Calculated properties

FeLaSrO₄ in I4mm, no. 107 was studied in r²SCAN+U and HSE06, where its maximum longitudinal piezoelectric stress coefficient equals 1.46 C m⁻², its largest longitudinal piezoelectric charge coefficient equals 10.7 pC/N, its maximum piezoelectric strain constant in shear equals 14.2 pC/N, its magnitude of the hydrostatic piezoelectric coefficient dh equals 0.7 pC/N, its maximum longitudinal piezoelectric voltage coefficient g33* equals 43.8 mV m/N and its largest squared thickness coupling factor equals 3.6 %.
Cu₂K₃O₄ in Cmcm, no. 63 (at 300 K) was studied in r2SCAN meta-GGA, where its κL along a in a single 100 nm grain equals 2.0 W m-1 K-1, its intragrain lattice thermal conductivity along b for a grain size of 100 nm equals 1.4 W m-1 K-1 and its lattice contribution to the thermal conductivity along c within one grain of size 100 nm equals 3.2 W m-1 K-1.
Cd₂Si₂As₃P in C2, no. 5 was studied in r2SCAN meta-GGA, where its electronic contribution to the dielectric constant equals 10.9, its ε_ion equals 2.50, its n equals 3.30, its refractive index anisotropy (Δn) equals 0.031, its normal-incidence reflectivity from ε∞ equals 0.287 and its electronic polarizability αe equals 34.1 Å³ per formula unit.
Holes in CIPS (copper indium thiophosphate) in Cc, no. 9 was studied in r²SCAN with spin–orbit coupling, where its 300 K Seebeck coefficient when doped to 1e+18 carriers per cubic centimeter equals 616 μV K⁻¹, its 300 K Seebeck coefficient when doped to 1e+19 carriers per cubic centimeter equals 420 μV K⁻¹, its 300 K Seebeck coefficient when doped to 1e+20 carriers per cubic centimeter equals 237 μV K⁻¹ and its 300 K Seebeck coefficient when doped to 1e+21 carriers per cubic centimeter equals 101 μV K⁻¹.